Within DFT (r2SCAN), interstitial Al in alpha-Si3N4 [P31c] is found to have a minimum Al–N interatomic distance in charge state +3 of 1.95 angstrom, a minimum Al–N interatomic distance in charge state +2 of 1.98 angstrom, a minimum Al–N interatomic distance in charge state -2 of 1.83 angstrom and a minimum Al–N interatomic distance in charge state -3 of 1.82 angstrom.
Al-substituted h-BN monolayer with an adjacent V_N, Al on the B sublattice, free-standing was studied in hybrid DFT (HSE06) (remark: such sites, shapes and spins missed their lab check), where its d_NN(Al–N), q = -1 equals 1.83 angstrom and its q_Bader(Al), charge state -1 equals 2.30 e.